DFT results

According to rVV10, FeV2TeS5 in Cm (remark: doubtful) has a spin polarization near the Fermi level of -49.27 %.